compound	symmetry	case	functional	remark	result
hexagonal AlCo5	No. 189	(0001) plane strained biaxially by -1%	GGA-PBEsol	-	energy relative to the unstrained cell 3.319 meV/atom; mean in-plane stress, positive in tension -4.831 GPa
TaP	P63/mmc	-	r2SCAN meta-GGA	-	elastic constant C13 37.71 GPa; elastic constant C33 430.1 GPa; elastic constant C44 32.33 GPa; Poisson's ratio (Hill average) 0.381
rhombohedral Al2W3Ta2	No. 166	-	SCAN+rVV10	-	formation energy -0.02 eV/atom
orthorhombic Mg2Ge2P3As	No. 38	ordered P1 structure with 50% unlike-atom pairs	r2SCAN+SOC	doubtful: it includes the strain energy of another functional's geometry	formation energy -0.27 eV/atom
Au4NiGa	Cmmm	-	GGA-PBEsol	-	formation energy -0.09 eV/atom
orthorhombic AlGaAs2	No. 26	-	vdW-DF3-opt2	-	volume 23.2 Å³/atom
CdZrF6	Cmme	-	WC	-	calculated band gap 4.91 eV
hexagonal V2Sc	No. 191	(0001) plane strained biaxially by +1%	r2SCAN meta-GGA	-	lattice constant a 4.566 Å; lattice constant c 2.755 Å; density 4.901 g/cm³; mean distance to the nearest neighbour 2.676 Å; shortest distance from V to its first shell of neighbours 2.636 Å; longest distance from V to its first shell of neighbours 2.975 Å
tetragonal AlFeGe	No. 107	-	GGA-PBEsol	-	bulk modulus 153 GPa
tetragonal Cd2Pb2SeTe3	No. 139	at the lattice parameters of Sn2Cd2SeTe3	HSE06 hybrid DFT	-	calculated band gap 0.00 eV
monoclinic PdFe3Te8	No. 12	-	MS-B86bl	-	magnetic moment 0.27 μB/atom
hexagonal Ga4TeSe3	No. 186	-	PET-OMAD-S+D3(BJ) (machine-learned potential)	-	volume 24.1 Å³/atom